(1 0 0) IrCuZnGa surface (I4̄m2, #119), 3.8 Å thick / TM (remark: doubtful) / work function φ 4.30 eV
(0 1 0) CsRbTlSb surface (Imm2, #44), 6.2 Å thick / optB88-vdW (remark: doubtful: it includes the strain energy of another functional's geometry) / E_surf 0.23 J/m2
KLiCu₂Br₄ (I222, #23), Na_Li center, 1-in-4 replacement / DD-RSH-CAM / calculated largest eigenvalue gap in the neighborhood of the Fermi level 5.275 eV / calculated energy of the lowest unoccupied state relative to the highest occupied state 5.275 eV
LiBaBi (P6₃/mmc, #194), Sb_Bi center, 1-in-8 replacement / HISS / calculated largest eigenvalue gap in the neighborhood of the Fermi level 1.323 eV / calculated energy of the lowest unoccupied state relative to the highest occupied state 1.323 eV
(1 0 0) W₂NiP₃ surface (C2/m, #12), 18.2 Å thick / mBEEF (remark: doubtful: it includes the strain energy of another functional's geometry) / E_surf 1.92 J/m2
Fe₃AlSi₂ (P4/mmm, #123) / PBEsol+DMFT / largest persistent d-electron local moment in the paramagnet 0.153 μ_B / largest equal-time local magnetic moment of any d shell 1.575 μ_B / m*/m_band 1.294
IrCuAl₂ (Fm3̄m, #225), v_Al× center, supercell of 32 atoms / r2SCAN+rVV10+SOC / DOS near E_F (about ±0.4 eV) 0.356 states/eV per atom
Ge₂Si₇C₃ (Cm, #8) / r2SCAN-L (remark: doubtful: it includes the strain energy of another functional's geometry) / ΔE_f 0.26 eV/atom
TiRh₂Al (I4/mmm, #139) / PET-MAD-S 1.6 (machine-learned potential) / atomic volume 14.1 Å³/atom
(101̄0) TiTa₆Nb₂ surface (P3̄m1, #164), 8.0 Å thick / optB88-vdW (remark: doubtful: it includes the strain energy of another functional's geometry) / E_surf 2.63 J/m2
(0 1 0) SrCaGa₂ surface (Amm2, #38), 6.2 Å thick / DFT-LDA / DOS near E_F (about ±0.2 eV) 0.487 states/eV per atom
La₂Pd₃Zn₆ (P31m, #157) / r2SCAN meta-GGA / lattice constant a 7.694 Å / unit-cell parameter c 4.097 Å